Computed values

When BC2N (Pmm2, no. 25) (uniaxially strained by +1.5% along [010]) is calculated with HSE06@PBE, the calculated energy band gap is 2.9 eV. Measurements on unstrained BC2N (phase not stated) find a band gap of 2.0 eV. When Si2GeO6 (C222, no. 21) (uniaxially strained by -0.8% along [100]) is calculated with DFT (PBE), the calculated energy band gap is 4.5 eV. We ran HSE06 hybrid DFT on Au4InSb (F-43m, no. 216) (at a pressure of 4 GPa) and found that its calculated energy band gap is 0.0 eV. We ran GW (G₀W₀@PBE) on rutile (TiO2) (uniaxially strained by +2.4% along [001]) and found that its calculated energy band gap is 2.9 eV. In experiments on unstrained TiO2 (rutile, P42/mnm), the band gap is 3.0 eV.